Calculated properties

Task: estimate the rev-vdW-DF2 result for an ordered monolayer of the phosphonic acid C18H39O3P (R-PO(OH)2 → RPO3H* + H*, R = octadecyl, H* on a surface anion) on adsorbate-free monoclinic HfO2(-111) surface (packing density 2.29 molecules/nm², 1 per supercell) (remark: not checked against measurements; protons moved, so the layer isn't quite the equation's product).
Answer: reaction energy per molecule relative to the uncoated surface and gas-phase molecules (negative = favorable) -4.94 eV and reaction energy per unit area relative to the uncoated surface and gas-phase molecules (negative = favorable) -11.3 eV/nm²

Q: What does r2SCAN-D4//PBE0-D3(BJ) give for the gas-phase reaction Mo(NtBu)2(NMe2)2 + H2O → Mo(NtBu)2(NMe2)(OH) + HNMe2 (remark: not checked against measurements)?
A: The heat of reaction at 298 K (ΔH, negative if exothermic) is -19.5 kJ mol⁻¹.

Q: What does r2SCAN-D4//ωB97X-D3(BJ) give for the dissociative attachment process e + AlCl2Br → Br⁻ + AlCl2 in the gas phase (remark: not checked against measurements)?
A: The thermochemical reaction threshold ΔE(0 K) is 0.86 eV.

Task: estimate the B2GP-PLYP-D3(BJ)//ωB97X-D3(BJ) result for the gas-phase dissociative ionization e⁻ + C2F3 → CF2C + F⁺ + 2 e⁻ (parent molecule: trifluorovinyl radical) (remark: not checked against measurements).
Answer: thermochemical reaction threshold ΔE(0 K) 21.86 eV

Q: What does RPBE//rev-vdW-DF2 give for the reaction SiCl3I* → SiCl3* + I* on Si-terminated tetragonal MoSi2(112)?
A: The apparent activation barrier, referenced to the gas-phase reactant is 0.85 eV.

Q: What does r2SCAN ΔSCF on r2SCAN+rVV10 geometries give for a surface Ru atom (bonded to 9 Ru, and to 2 C of the adsorbate; 0.1 Å above the adsorbate-free surface's top heavy atom) beside intact adsorbed hexafluorobutadiene on Ru(0001) (clean surface) (adsorbed at a surface density of 0.99 × 10¹⁴ per cm²) (remark: its lab check passed, but had no case like this)?
A: The Ru 3d5/2 binding energy (referenced to the Fermi level, calibrated to one measured line) is 279.78 eV, the Ru 3d5/2 binding energy shift relative to the substrate peak is -0.21 eV, the Ru 3d5/2 XPS shift due to initial-state effects, measured from the substrate's own peak is -0.38 eV and the final-state relaxation term in BE(Ru 3d5/2) − BE(substrate Ru 3d5/2) is 0.17 eV.

Task: estimate the r2SCAN+rVV10 result for the reaction SiCl2(g) → SiCl2* (addition to dangling bonds; the Si atom bridges the two sites) at the two atoms of one dimer (bare Si and bare Si) on otherwise H-passivated Si(001)-2×1 surface (2.36 nm² simulation cell) (remark: not checked against measurements).
Answer: energy change on going from the separated reactants to the product -2.84 eV

Q: What does B3LYP-D4/C-PCM give for the first transition state in the aqueous cleavage of the Si-O bond of Si(OH)3-OB(OH)2 (a cluster model of borosilicate glass) by HF (3 further explicit waters, etchant at 1 mol/L, associative path; at this point: Si-F forms)?
A: The d(Si–O) for the bond to the leaving group is 1.635 Å, the imag. freq. (abs. value) is 199 cm⁻¹, the Si-F distance (forming bond) is 2.295 Å and the entering group–reaction centre–leaving group angle is 86 degrees.

Task: estimate the r2SCAN+rVV10 result for Al-doped, O-deficient tetragonal ZrO2 (P42/nmc) with Al on 6.25% of cation sites and compensating vacancies on 1.56% of O sites (on a (001) polar-phase template at -1% epitaxial strain, in its own energetically favored orientation, one Zr30Al2O63 quasirandom configuration).
Answer: theoretical density 5.967 g/cm³ and effective frequency of the polar phonons 240 cm⁻¹

Task: estimate the r2SCAN+rVV10 result for HCl adsorbed on chlorinated α-Al2O3(0001), with 5.1 terminal Cl and 5.1 bridging OH per nm² (non-dissociative adsorption, θ = 0.73 nm⁻²).
Answer: q_ads (Bader, net) -0.02 e and ΔE_vac on adsorption -0.20 eV

Q: What does r2SCAN on r2SCAN+rVV10 geometries give for a surface Mo atom (bonded to O and 10 Mo, and to O of the adsorbate; 1.1 Å below the adsorbate-free surface's top heavy atom; one of 2 alike) beside intact adsorbed Hf(OMe)4 on O-covered Mo(110) (0.50 ML, threefold sites, 2×1) (adsorbed at a surface density of 0.89 × 10¹⁴ per cm²)?
A: The ground-state partial charge on Mo from Bader analysis is 0.53 e, the final-state partial charge on Mo from Bader analysis, including the charge of the core hole is 0.09 e and the range (max − min) of Mo 3d5/2 shifts over like atoms in the initial-state approximation is 0.07 eV.

Q: What does LAK on r2SCAN geometries give for a Ga atom (bonded to 4 O at 1.81 to 1.90 Å) in underdense amorphous InGaZnO4 of density 5.24 g/cm³ (defect-free, melt-quenched sample 6) (remark: such values missed their lab check; a learned potential made the glass)?
A: The ⁷¹Ga quadrupolar coupling constant C_Q is -15.3 MHz.

Q: What does HISS give for the +2 charge state of the peroxide created when holes self-trap in amorphous 10:1:1 In-Ga-Zn oxide (on atoms up to a few Å from an O site at the VB top, whose original bonds measured 1.89 Å to Ga and 2.10, 2.25 and 2.38 Å to In) (remark: a learned potential made the glass; not checked against measurements, and a related check on crystals missed; a single hole may be bound too weakly; one site in one model; includes a lasting rearrangement of the glass)?
A: The charge-state transition level (2+/+) under the CBM is 1.27 eV and the charge-state transition level (2+/+) referenced to the VBM is 1.78 eV.

Task: estimate the PBE0-D3(BJ)/SMD//B3LYP-D4 result for the aqueous cleavage of the Si-H bond of SiH-H on an edge of a ten-atom cage cut from silicon and capped with H, as on a (100) face (a cluster model of silicon) by HF2⁻ (plus 3 explicit H2O, etchant conc. 1 M, proceeding associatively) (remark: this method missed its lab check; a structure keeps a stray imaginary mode; the vibrations don't confirm a saddle).
Answer: Gibbs energy of activation Δ‡G for TS1 measured from the isolated reactants (formation of the Si-F bond, 25 °C) 112.6 kJ mol⁻¹

Q: What does CCSD(T)//PBE0-D3(BJ) give for the gas-phase reaction [Zn(vinyl)Cl]2 → 2 Zn(vinyl)Cl (remark: not checked against measurements)?
A: The 298 K dissociation enthalpy is 76.4 kJ mol⁻¹.

Task: estimate the PBE0-D3(BJ)//ωB97X-D3(BJ) result for the gas-phase electron-impact dissociative ionization e + AlCl2(NCO) → AlCl(NCO)⁺ + Cl + 2e (remark: not checked against measurements).
Answer: thermochemical reaction threshold ΔE(0 K) 12.70 eV

Task: estimate the r2SCAN+rVV10 result for the reaction F* + SiF3* → SiF4 (ligand's removal by a reducing agent's fragment; following SiF4 → SiF3* + F*; the grafted Si is bonded to one Ir of the surface) on bare Ir(111) (1.02 nm² cell).
Answer: qB(reacting Si, TS) 3.18 e and qB(reacting F, TS) -0.84 e

Task: estimate the r²SCAN result for BaZn2Sn2 [P4/nmm] (r2SCAN structure).
Answer: average Fermi velocity 10.5 ×10⁵ m/s

Q: What does transition-state theory on HSE06-D3(BJ)//r2SCAN+rVV10 give for the reaction Ge-H* + PCl3 → Ge-Cl* + PHCl2 on Si0.5Ge0.5(100)-(2×1), with one H on each dimer atom (1.22 nm² cell, gas at 10 Pa) (remark: r2SCAN+rVV10 missed its lab check on sticking probabilities; a lower path may exist; one random arrangement of the alloy)?
A: The log10(r_net / s⁻¹) per site at 150 °C, competing reactions neglected is -10.2, the log10(r_net / s⁻¹) per site at 250 °C, competing reactions neglected is -8.2, the log10(r_net / s⁻¹) per site at 350 °C, competing reactions neglected is -6.8 and the log10(r_net / s⁻¹) per site at 450 °C, competing reactions neglected is -5.8.

Task: estimate the RPBE result for orthorhombic NiSi (nickel monosilicide) [#62] (MnP-type cell with c > a > b, [010] shear loading on (100), otherwise stress-free) (remark: not checked against measurements; the structure may change to another form before the highest stress; not well converged with the k-mesh, so an early peak may not be real).
Answer: critical engineering shear strain at the stress peak 15.8 %

Q: What does HSE06 on r2SCAN geometries give for an extra Ni atom in hydrogenated amorphous silicon nitride (SiN:H) with 20% H (charge 0, mean over cells) (remark: not checked against measurements; the glass is a bond-switching model)?
A: The energy barrier to migrate 10 Å from the most stable site is 1.99 eV.

Task: estimate the r2SCAN + defect scattering theory result for the B_Si defect in cubic NiSi2 (nickel disilicide) [#225] (remark: not checked against measurements; the real crystal may never be dilute in its defects).
Answer: dilute-limit defect resistivity per at.% 1.03 μΩ cm per at.%

Q: What does CCSD(T)//PBE0-D3(BJ) give for the gas-phase reaction GeH4 + H2O → GeH3(OH) + H2 (remark: not checked against measurements)?
A: The heat of reaction at 298 K (ΔH, negative if exothermic) is -1.6 kJ mol⁻¹.

Q: What does HSE06 on r2SCAN geometries give for indium interstitial in amorphous Si3N4 (charge q = +1, average of all cells) (remark: not checked against measurements; a learned potential made the glass; the guest binds to a flaw of the glass in some cells; a lower path may be missing)?
A: The energy barrier to migrate 10 Å from the most stable site is 5.38 eV.

Q: What does ωB97M-V//ωB97X-D3(BJ) give for the bimolecular gas-phase insertion step SiCl2 + NbBr5 → Nb(SiBrCl2)Br4 (remark: this method missed its lab check on transition metals' reaction enthalpies)?
A: The heat of reaction ΔH at 298 K is -138.0 kJ mol⁻¹, the reaction Gibbs free energy (T = 100 °C, p = 1 bar) is -70.2 kJ mol⁻¹, the reaction Gibbs free energy (T = 200 °C, p = 1 bar) is -51.1 kJ mol⁻¹, the reaction Gibbs free energy (T = 300 °C, p = 1 bar) is -32.2 kJ mol⁻¹ and the reaction Gibbs free energy (T = 400 °C, p = 1 bar) is -13.3 kJ mol⁻¹.

Task: estimate the transition-state theory with Eckart tunneling on PBE0-D3(BJ)//ωB97X-D3(BJ) result for the gas-phase reaction Hf(CH3O)(MeCp)2(CH3) + SiH3NHSiH3 → Hf(N(SiH3)2)(CH3O)(MeCp)(CH3) + MeCpH (second reactant: a molecular model of an imide bridge; surface modeled: silicon nitride; MeCpH: 1-methylcyclopentadiene) (remark: not checked against measurements).
Answer: log10(k∞/cm³ molecule⁻¹ s⁻¹) at 100 °C -30.7, log10(k∞/cm³ molecule⁻¹ s⁻¹) at 200 °C -27.8, log10(k∞/cm³ molecule⁻¹ s⁻¹) at 300 °C -25.8 and log10(k∞/cm³ molecule⁻¹ s⁻¹) at 400 °C -24.4

Q: What does r2SCAN+rVV10 give for Ce-doped tetragonal HfO2 (P42/nmc) with 12.5% of the cation sites substituted (cell and ions relaxed to zero stress, single Hf28Ce4O64 SQS cell) (remark: the tetragonal cell is distorted, and is tetragonal only on average)?
A: The shortest lattice parameter of the pseudocubic cell is 5.130 Å, the middle pseudocubic lattice parameter is 5.136 Å and the longest pseudocubic lattice parameter is 5.162 Å.

Q: What does ωB97M-V//ωB97X-D3(BJ) give for the gas-phase dissociation GeH2(thf)⁺ → GeH(thf)⁺ + H (thf: tetrahydrofuran) (remark: not checked against measurements)?
A: The dissociation energy (T = 0 K) is 1.69 eV.

Task: estimate the LAK result for an O vacancy in a TaN(001)/monoclinic HfO2(001)/TaN(001) stack (7.6 angstrom from the electrode's outer atomic plane at interface no. 1, inside monoclinic HfO2, bonding partners 3 Hf, 7.5×10¹³ per square centimetre) (remark: one site in one model; not checked against measurements).
Answer: E_f(EF,electrode) relative to molecular O2 6.71 eV, scavenging energy for moving this site's O to an interstitial site inside the electrode (negative = favourable) 4.58 eV, reaction energy for O scavenging from this site by an existing N vacancy in the electrode (negative = exothermic) 4.53 eV and energy to move O from this site to the nearer interface (negative if favorable) 0.48 eV

Task: estimate the ωB97X-D3(BJ) result for the post-reaction complex of the ligand exchange PtCl2(CO)2 + Al(CH3)3 → Pt(CH3)Cl(CO)2 + Al(CH3)2Cl in the gas phase (in the singlet electronic state).
Answer: distance between the Al and Cl atoms that become bonded in the reaction 2.18 Å and MBO(Al–Cl) for the bond formed during the reaction 0.90

Task: estimate the ωB97M-V//ωB97X-D3(BJ) result for the gas-phase electron-impact dissociative ionization SiFClBrI + e⁻ → F⁺ + SiClBrI + 2e⁻ (remark: not checked against measurements).
Answer: thermochemical reaction threshold ΔE(0 K) 23.84 eV

Task: estimate the PBE0-D3(BJ) result for the gas-phase reaction Si(OMe)3(StBu) → Si(OMe)3(SH) + Me2C=CH2.
Answer: imaginary frequency of the transition state (absolute value) 800 cm⁻¹, breaking C-H bond length in the transition state 1.183 Å, breaking S-C bond length in the transition state 2.983 Å and forming S-H bond length in the transition state 2.055 Å